| crystal | symmetry | theory | bulk modulus [GPa] |
|---|---|---|---|
| ZnCdTe₂ | I4̄2d, #122 | r2SCAN+rVV10 | 47 |
| TaBa₂Se₂S₂ | I4/mmm, #139 | r2SCAN+rVV10 | 65 |